compound  symmetry  case  method  remark  ¹³C Fermi contact term a [MHz]  ¹³C anisotropic hyperfine parameter b (A∥ = a + 2b) [MHz]
3C-SiC  F-43m  vacancy of Si, 3C polytype, charge -1, spin 3/2, about Td symmetry, nucleus: C with 3 Si at 1.83 Å, with the most spin, mean of 4 alike  r2SCAN on HSE06 geometries  in a test radical the isotropic part was over 25% off the all-electron value  59.0  17.9